Simulation summary

adsorbate-free Cu(100), surface Cu atom (bonded to 8 Cu, and to O of the adsorbate; 0.1 Å above the adsorbate-free surface's top heavy atom; one of 4 alike) beside intact adsorbed OH, adsorption density 0.99 nm⁻²; r²SCAN+rVV10; min. Cu-Cu bond distance 2.47 Å; length of the longest copper–copper bond 2.60 Å; distance from surface Cu to the bonded O atom of the adsorbate 2.14 Å